Formula	System	Functional	Remark	Result
initially unpassivated gold (111) surface with fluorine adsorbed to an areal density of 4.6 atoms/nm²	reaction HF(g) → F(surface) + 1/2 H2(g), cell area 0.87 nm²	RPBE//r2SCAN+rVV10	r2SCAN+rVV10 missed its lab check	coverage-averaged reaction energy, 0 → this coverage 1.41 eV
surface obtained from bare amorphous Al₂O₃ by removing 5.4 O per nm² and filling the vacated sites with S	reaction O(surface) + 1/2 S2(g) → S(surface) + 1/2 O2(g), cell area 1.11 nm²	HSE06//r2SCAN+rVV10	not checked against measurements; a rebuilt layer, which a real surface needn't reach; one patch of a glass that a learned potential made	coverage-averaged reaction energy, 0 → this coverage 2.19 eV
initially unpassivated rhodium (100) surface with sulfur adsorbed to an areal density of 3.5 atoms/nm²	reaction H2S(g) → S(surface) + H2(g), cell area 1.15 nm²	r2SCAN+rVV10	this method missed its lab check; its electronic state is in doubt	coverage-averaged reaction energy, 0 → this coverage -3.14 eV
initially clean α-MoO₃(010) surface after adsorption of 3.1 HCl molecules per nm²	reaction HCl(g) → HCl(surface, split or whole), cell area 1.29 nm²	HSE06//r2SCAN+rVV10	not checked against measurements; a rebuilt layer, which a real surface needn't reach; the slab may be too thin	coverage-averaged reaction energy, 0 → this coverage -0.18 eV; average reaction energy from 1.5 per nm² to this coverage -0.34 eV
initially unpassivated silver (111) surface with hydrogen adsorbed to an areal density of 10.4 atoms/nm²	reaction H(g) → H(surface), cell area 0.86 nm²	r2SCAN+rVV10	this method missed its lab check	coverage-averaged reaction energy, 0 → this coverage -2.24 eV
initially unpassivated ruthenium (101̄0) surface with sulfur adsorbed to an areal density of 13.1 atoms/nm²	reaction S(g) → S(surface), cell area 0.92 nm²	r2SCAN+rVV10	this method missed its lab check; a rebuilt layer, which a real surface needn't reach; r2SCAN+rVV10's magnetism here may be an artefact	coverage-averaged reaction energy, 0 → this coverage -4.91 eV
Cl-passivated Ge(111) slab, one Cl per top Ge atom, with 3.2 Cl per square nanometre adsorbed on it	reaction HCl(g) → Cl(surface) + 1/2 H2(g), cell area 1.25 nm²	HSE06//r2SCAN+rVV10	r2SCAN+rVV10 missed its lab check on metals; a rebuilt layer, which a real surface needn't reach	coverage-averaged reaction energy, 0 → this coverage 0.44 eV
O-precovered W(110) (θ_O = 0.5 ML, 2×1, threefold hollows) after Cl adsorption to a coverage of 7.1 nm⁻²	reaction HCl(g) → Cl(surface) + 1/2 H2(g), cell area 1.13 nm²	RPBE//r2SCAN+rVV10	r2SCAN+rVV10 missed its lab check; a rebuilt layer, which a real surface needn't reach	coverage-averaged reaction energy, 0 → this coverage -0.39 eV